First-principles data

LAK on r²SCAN geometries predicts that an O vacancy (charge +1; the missing O was bonded to 2 Ga and 2 Zn; nearest metals Ga at 1.7 Å, Zn at 2.4 Å, Zn at 2.7 Å, Ga at 2.9 Å and Zn at 3.3 Å) in amorphous gallium zinc oxide with an atomic Ga:Zn ratio of 1:2 (remark: not checked against measurements; a learned potential made the glass; it may ionize in a larger cell; this form is never the stable one in HSE06) has a standard deviation of the complete electron paramagnetic resonance line shape from hyperfine coupling to indium, gallium and hydrogen nuclei of 153.1 mT, a standard deviation of the full EPR spectrum due to In, Ga and H hyperfine splittings excluding the largest-contributing nucleus of 1.3 mT and a spin PR (fraction of the ~160-atom supercell) of 0.026. LAK on r²SCAN geometries predicts that an O vacancy (charge +1; the missing O was bonded to 3 In; nearest metals In at 2.3 Å, In at 2.4 Å, In at 2.8 Å, In at 3.0 Å and In at 3.2 Å) in amorphous indium zinc oxide with an atomic In:Zn ratio of 5:1 (remark: not checked against measurements; a learned potential made the glass; it may ionize in a larger cell; this form is never the stable one in HSE06) has a standard deviation of the complete electron paramagnetic resonance line shape from hyperfine coupling to indium, gallium and hydrogen nuclei of 437.7 mT, a standard deviation of the full EPR spectrum due to In, Ga and H hyperfine splittings excluding the largest-contributing nucleus of 30.4 mT and a spin PR (fraction of the ~170-atom supercell) of 0.048.